First-principles data

r2SCANh predicts that Tl3NbO4 (space group Imm2) (remark: without LO-TO splitting) has a highest-frequency Γ mode without LO–TO splitting of 839 cm⁻¹. r2SCAN+rVV10 gives Zr2P3S (space group P4mm) a bulk elastic modulus of 137 GPa. DFT-r2SCAN gives the Ag8Au3(010) surface (space group C2/m) a surface energy γ of 1.02 J/m^2. DFT-r2SCAN predicts that the FeSi-type rhodium monosilicide(110) surface has a work function of 5.07 eV. Boltzmann equation in r2SCAN+U gives La2MnZrO6 (space group P21/c) an off-diagonal share of the phonon thermal conductivity at 300 K in an r2SCAN+U BTE calculation of 17.00 % and a mean relative phonon linewidth at 300 K (r2SCAN+U) of 3.7 %. r2SCAN+rVV10 gives Sb(TeO3)Cl (space group Pnma) a shear modulus G of 14 GPa and a modulus of elasticity in tension of 37 GPa. DFT-HSE06 predicts that CaThV2O8 (space group I-4m2) has a computed VBM–CBM gap of 4.67 eV. DFT-r2SCAN predicts that Sr7Bi3O2 (space group I4/mmm) has a net magnetic moment μ of 0.00 μ_B/atom. DFT-HSE06 gives AlAsO3 (aluminium arsenite) (space group R-3) a ΔE_f of -2.19 eV/atom. a calculation of effective masses (r2SCAN on HSE06+D3's structure, without spin-orbit coupling) gives SiTe2 (silicon ditelluride) (space group I-42d) a splitting between the spin-up and spin-down conduction band minima of 0.00 eV, an energy separation to the next conduction band at the CBM of 0.05 eV, a smallest energy separation to the next band among states near the valence band maximum of 0.33 eV, a hole effective mass in the lightest direction of 0.36 m0, a m_h* along the heaviest direction of 0.59 m0 and an abs(E_v↑ − E_v↓) of 0.00 eV. r2SCANh predicts that Ca4Bi2O9 (space group P-3c1) has a computed VBM–CBM gap of 3.02 eV. DFT-HSE06 predicts that In2AlP3 (space group I-4m2) has a κ_ph at 300 K along the most thermally conductive direction, from the BTE at the HSE06 level of 40.48 W/m-K and an increase in lattice thermal conductivity on isotopic purification at 300 K (HSE06) of 0.28 %. DFT-r2SCAN gives the WSb14O24(1-11) surface (space group P1) a surface energy γ of 0.13 J/m^2. DFT-r2SCAN gives Cu3PTe2S2 (space group Pmn21) a mean atomic volume of 21.2 Å3/atom. DFT-r2SCAN gives Sc2GeO5 (space group C2/c) a net magnetic moment μ of 0.00 μ_B/atom. r2SCAN+U with independent particles and r2SCAN+U's gap predicts that MnFeO3 (space group Ibca) (gap: own, wavelength: 614, thickness: 200) has an optical absorption coefficient α at 614 nm of 3.86 per μm, a theoretical maximum solar cell efficiency for a film 200 nm thick of 19.2 % and an electronic contribution to the relative permittivity at the independent-particle level of 6.32.